a Si dangling bond with three C back-bonds and added CH3 near the SiO2 interface on the polar faces of 4H-SiC (0.8 Å deep in 4H-SiC, interface 1, Si-face (0001) 4H-SiC/SiO2) was studied in DFT-HSE06 (remark: one site in one model; shallow levels aren't counted; a lower structure may be missing; its depth differs with its charge), where its energetically favored charge state across the whole 4H-SiC bandgap equals 0.00 e.